Computed values

[r²SCAN+rVV10] amorphous Ta₂O₅ with an areal OH density of 4.7 groups/nm², reaction O-H* + TiCl4 → O-TiCl3* + HCl (first ligand exchange), lateral cell area of 1.27 nm² (remark: one patch of a glass that a learned potential made): product-state bond length of the newly formed Ti–O bond = 1.71 Å
[r²SCAN+rVV10] OH-terminated anatase TiO₂(001) with 4.7 terminal OH groups per nm², reaction O-Ti(NMe2)3* + H2O → O-Ti(NMe2)2(OH)* + HNMe2 (co-reactant's ligand exchange; following O-H* + Ti(NMe2)4 → O-Ti(NMe2)3* + HNMe2; the grafted Ti is bonded to one O of the surface), lateral cell area of 1.28 nm²: product-state bond length of the newly formed Ti–O bond = 1.78 Å
[r²SCAN+rVV10] Ge(100)-(2×1), with one OH and one H on each dimer, and every OH on the same side of the row, reaction O-H* + Ti(OiPr)4 → O-Ti(OiPr)3* + iPrOH (first ligand exchange), 1.28 nm² cell: product-state bond length of the newly formed Ti–O bond = 1.81 Å
[r²SCAN+rVV10] model ruthenium native oxide, disordered RuO₂ on Ru(0001), OH density 3.8 per nm², reaction O-H* + TiCl4 → O-TiCl3* + HCl, slab cell with a surface area of 1.57 nm² (remark: one patch of a glass that a learned potential made; other bonds change too): bond distance of the new Ti-O bond in the final state = 1.94 Å
[r²SCAN+rVV10] α-cristobalite SiO2(101) with 4.9 single silanols per nm², reaction O-H* + TiBr4 → O-TiBr3* + HBr (first ligand exchange), 1.63 nm² cell: product bond length r(Ti–O) for the newly formed bond = 1.76 Å